First-principles data

amorphous GaZnO_x (Ga/Zn = 1/1), O atom (bonded to 2 Ga and 1 Zn; 3.22 Å from the defect) at an O vacancy holding two H (charge 0; as two H on metals; the missing O was bonded to 2 Ga and 1 Zn; nearest metals Ga at 1.8 Å, Zn at 2.0 Å, Zn at 3.0 Å, Zn at 3.1 Å and Ga at 3.2 Å) | DFT-r2SCAN (remark: such values missed their lab check; a learned potential made the glass; includes a lasting rearrangement of the glass) | quadrupole coupling C_Q of ¹⁷O: 4.73 MHz | field-gradient asymmetry η: 0.81
a-InGaZnO (In:Ga:Zn = 1:3:2), O atom (of a hydroxyl; neighbours Ga at 1.86 Å (which has 4 O), Zn at 2.07 Å (5 O); H at 0.969 Å; 0.97 Å from the defect) at interstitial H (charge -1; as a hydroxyl; nearest metals Ga at 2.3 Å, Zn at 2.5 Å, Zn at 3.0 Å, In at 3.2 Å and Zn at 3.4 Å) | LAK on r²SCAN geometries (remark: such values missed their lab check; a learned potential made the glass; metals trap two of the electrons, and in HSE06 such forms are almost never as stable as charge +1) | quadrupole coupling C_Q of ¹⁷O: 7.47 MHz | field-gradient asymmetry η: 0.89
amorphous InZnO_x (In/Zn = 1/2), O atom (bonded to 2 In and 2 Zn; 2.77 Å from the defect) at an O vacancy holding one H (charge +1; as H on metal; the missing O was bonded to 2 In and 2 Zn; nearest metals Zn at 1.9 Å, In at 2.1 Å, In at 2.2 Å, Zn at 2.7 Å and Zn at 3.4 Å) | DFT-r2SCAN (remark: such values missed their lab check; a learned potential made the glass; includes a lasting rearrangement of the glass) | quadrupole coupling C_Q of ¹⁷O: 2.67 MHz | field-gradient asymmetry η: 0.75
amorphous In-Zn oxide (In:Zn = 5:1), O atom (bonded to 1 In and 3 Zn; 2.80 Å from the defect) at interstitial H (charge -1; as H on metal; nearest metals Zn at 1.8 Å, In at 2.0 Å, In at 3.3 Å, In at 3.3 Å and In at 3.4 Å) | DFT-r2SCAN (remark: such values missed their lab check; a learned potential made the glass; usually not the lowest form at this charge) | quadrupole coupling C_Q of ¹⁷O: -1.38 MHz | field-gradient asymmetry η: 0.68
amorphous InZnO_x (In/Zn = 2/1), O atom (bonded to 3 In and 1 Zn at 1.98 to 2.35 Å), defect-free, quenched sample 5 | LAK on r²SCAN geometries (remark: such values missed their lab check; a learned potential made the glass) | quadrupole coupling C_Q of ¹⁷O: 1.84 MHz
amorphous In-Ga-Zn oxide (In:Ga:Zn = 2:3:1), O atom (bonded to 2 In and 2 Zn; 3.85 Å from the defect) at an O vacancy holding one H (charge -1; as H on metal; the missing O was bonded to 2 In, 1 Ga and 1 Zn; nearest metals In at 1.7 Å, Zn at 2.2 Å, Ga at 2.3 Å, In at 3.1 Å and Ga at 3.4 Å) | LAK on r²SCAN geometries (remark: such values missed their lab check; a learned potential made the glass; it may ionize in a larger cell; metals trap two of the electrons, and in HSE06 such forms are almost never as stable as charge +1) | quadrupole coupling C_Q of ¹⁷O: 1.96 MHz
amorphous InGaO_x (In/Ga = 2/1), O atom (bonded to 3 In and 1 Ga; 3.12 Å from the defect) at an O vacancy holding one H (charge -1; as H on metal; the missing O was bonded to 2 In and 1 Ga; nearest metals Ga at 1.9 Å, In at 2.1 Å, In at 2.3 Å, In at 3.2 Å and Ga at 3.3 Å) | LAK on r²SCAN geometries (remark: such values missed their lab check; a learned potential made the glass; metals trap two of the electrons, and in HSE06 such forms are almost never as stable as charge +1; the sign means little, as η is near 1) | quadrupole coupling C_Q of ¹⁷O: 1.79 MHz
amorphous InGaO_x (In/Ga = 3/1), O atom (bonded to 1 In and 2 Ga; 2.88 Å from the defect) at an O vacancy holding one H (charge +1; as H on metal; the missing O was bonded to 3 In and 1 Ga; nearest metals Ga at 1.8 Å, In at 2.2 Å, In at 2.3 Å, In at 2.8 Å and Ga at 3.4 Å) | DFT-r2SCAN (remark: such values missed their lab check; a learned potential made the glass) | quadrupole coupling C_Q of ¹⁷O: 4.88 MHz | field-gradient asymmetry η: 0.73
amorphous InZnO_x (In/Zn = 1/5), O atom (bonded to 4 Zn; 2.96 Å from the defect) at an O vacancy with one H 3.5 Å away (charge -1; as H on metal; the missing O was bonded to 1 In and 3 Zn; the metals nearest to the vacant site are In at 1.6 Å, Zn at 1.9 Å, Zn at 2.6 Å, Zn at 2.6 Å and Zn at 3.0 Å) | HSE06 on r²SCAN geometries (remark: such values missed their lab check; a learned potential made the glass; metals trap two of the electrons, and in HSE06 such forms are almost never as stable as charge +1; includes a lasting rearrangement of the glass) | quadrupole coupling C_Q of ¹⁷O: 1.32 MHz
amorphous-phase In<sub>2</sub>O<sub>3</sub>, O atom (bonded to 4 In at 2.11 to 2.25 Å), defect-free, quenched sample 6 | r²SCAN with semicore states (remark: such values missed their lab check; a learned potential made the glass) | quadrupole coupling C_Q of ¹⁷O: 2.12 MHz
amorphous Ga2O3, O atom (bonded to 3 Ga; 3.05 Å from the defect) at interstitial H (charge -1; as a hydroxyl; nearest metals Ga at 2.4 Å, Ga at 2.5 Å, Ga at 2.7 Å, Ga at 2.7 Å and Ga at 2.8 Å) | LAK on r²SCAN geometries (remark: such values missed their lab check; a learned potential made the glass; metals trap two of the electrons) | quadrupole coupling C_Q of ¹⁷O: 5.49 MHz
amorphous In-Ga oxide (In:Ga = 1:1), O atom (bonded to 1 In and 2 Ga at 1.78 to 2.14 Å), defect-free, quenched sample 8 | r²SCAN with semicore states (remark: such values missed their lab check; a learned potential made the glass) | quadrupole coupling C_Q of ¹⁷O: 5.98 MHz
a-InGaZnO (In:Ga:Zn = 3:1:1), O atom (bonded to 3 In and 1 Ga; to 2 In and 1 Ga without the defect; 1.89 Å from the defect) at an O vacancy holding one H (charge -1; as H on metal; the missing O was bonded to 2 In and 1 Ga; nearest metals In at 2.0 Å, Ga at 2.2 Å, In at 2.3 Å, In at 3.4 Å and Ga at 3.6 Å) | HSE06 on r²SCAN geometries (remark: such values missed their lab check; a learned potential made the glass; metals trap two of the electrons, and in HSE06 such forms are almost never as stable as charge +1) | quadrupole coupling C_Q of ¹⁷O: -3.29 MHz
a-InGaZnO (In:Ga:Zn = 1:4:1), O atom (bonded to 3 Ga; 2.85 Å from the defect) (the higher in coupling of 2 such) at an O vacancy holding one H (charge +1; as H on metal; the missing O was bonded to 3 Ga; nearest metals Ga at 1.7 Å, Ga at 1.9 Å, Ga at 2.4 Å, Ga at 3.6 Å and Ga at 3.8 Å) | HSE06 on r²SCAN geometries (remark: such values missed their lab check; a learned potential made the glass) | quadrupole coupling C_Q of ¹⁷O: 6.22 MHz
a-InGaZnO (In:Ga:Zn = 2:1:3), O atom (bonded to 1 Ga and 3 Zn at 1.95 to 2.09 Å), defect-free, quenched sample 7 | LAK on r²SCAN geometries (remark: such values missed their lab check; a learned potential made the glass) | quadrupole coupling C_Q of ¹⁷O: 3.20 MHz
a-InGaZnO (In:Ga:Zn = 2:1:2), O atom (bonded to 1 In, 1 Ga and 2 Zn; 3.16 Å from the defect) at an O vacancy (charge +2; the missing O was bonded to 2 In and 1 Ga; nearest metals Ga at 2.0 Å, In at 2.2 Å, In at 2.5 Å, Ga at 3.3 Å and Zn at 3.6 Å) | LAK on r²SCAN geometries (remark: such values missed their lab check; a learned potential made the glass; includes a lasting rearrangement of the glass) | quadrupole coupling C_Q of ¹⁷O: 2.17 MHz
amorphous In-Zn oxide (In:Zn = 1:3), O atom (bonded to 1 In and 3 Zn; 3.31 Å from the defect) at an O vacancy (charge +2; the missing O was bonded to 4 Zn; nearest metals Zn at 2.2 Å, Zn at 2.4 Å, Zn at 2.5 Å, Zn at 2.8 Å and Zn at 3.5 Å) | HSE06 on r²SCAN geometries (remark: such values missed their lab check; a learned potential made the glass; the sign means little, as η is near 1) | quadrupole coupling C_Q of ¹⁷O: 2.57 MHz
amorphous GaZnO_x (Ga/Zn = 2/1), O atom (of a hydroxyl; neighbours Ga at 1.88 Å (which has 4 O), Zn at 2.02 Å (4 O); H at 0.980 Å; 0.98 Å from the defect) at interstitial H (charge +1; as a hydroxyl; nearest metals Ga at 2.4 Å, Zn at 2.4 Å, Ga at 2.6 Å, Ga at 3.1 Å and Ga at 3.3 Å) | LAK on r²SCAN geometries (remark: such values missed their lab check; a learned potential made the glass) | quadrupole coupling C_Q of ¹⁷O: -5.99 MHz | field-gradient asymmetry η: 0.81
amorphous Ga-Zn oxide (Ga:Zn = 1:5), O atom (bonded to 4 Zn; 3.28 Å from the defect) at an O vacancy holding one H (charge +1; as H on metal; the missing O was bonded to 1 Ga and 2 Zn; nearest metals Ga at 1.8 Å, Zn at 1.9 Å, Zn at 2.4 Å, Zn at 3.3 Å and Zn at 3.6 Å) | LAK on r²SCAN geometries (remark: such values missed their lab check; a learned potential made the glass) | quadrupole coupling C_Q of ¹⁷O: 2.58 MHz
amorphous In-Ga oxide (In:Ga = 1:5), O atom (bonded to 3 Ga; 1.62 Å from the defect) at an O vacancy holding two H (charge +2; as one H on metal and a hydroxyl; the missing O was bonded to 1 In and 2 Ga; nearest metals Ga at 1.8 Å, Ga at 1.9 Å, In at 2.5 Å, Ga at 3.2 Å and Ga at 3.6 Å) | DFT-r2SCAN (remark: such values missed their lab check; a learned potential made the glass) | quadrupole coupling C_Q of ¹⁷O: 2.71 MHz | field-gradient asymmetry η: 0.32
a-InGaZnO (In:Ga:Zn = 3:2:1), O atom (bonded to 2 In and 2 Ga at 1.93 to 2.47 Å), defect-free, quenched sample 7 | r²SCAN with semicore states (remark: such values missed their lab check; a learned potential made the glass) | quadrupole coupling C_Q of ¹⁷O: -2.54 MHz
a-InGaZnO (In:Ga:Zn = 1:2:1), O atom (bonded to 3 In; 3.09 Å from the defect) at interstitial H (charge -1; as a hydroxyl; nearest metals Zn at 2.3 Å, Ga at 2.6 Å, In at 2.7 Å, In at 2.7 Å and In at 2.8 Å) | LAK on r²SCAN geometries (remark: such values missed their lab check; a learned potential made the glass; metals trap two of the electrons, and in HSE06 such forms are almost never as stable as charge +1; includes a lasting rearrangement of the glass) | quadrupole coupling C_Q of ¹⁷O: 4.27 MHz
amorphous InGaO_x (In/Ga = 1/2), O atom (bonded to 1 In and 2 Ga at 1.82 to 2.22 Å), defect-free, quenched sample 6 | r²SCAN with semicore states (remark: such values missed their lab check; a learned potential made the glass) | quadrupole coupling C_Q of ¹⁷O: 5.01 MHz
amorphous GaZnO_x (Ga/Zn = 5/1), O atom (bonded to 2 Ga and 1 Zn; 1.44 Å from the defect) at interstitial H (charge -1; as a hydroxyl; nearest metals Ga at 2.3 Å, Ga at 2.4 Å, Ga at 2.6 Å, Ga at 2.7 Å and Zn at 3.1 Å) | LAK on r²SCAN geometries (remark: such values missed their lab check; a learned potential made the glass; metals trap two of the electrons) | quadrupole coupling C_Q of ¹⁷O: -5.89 MHz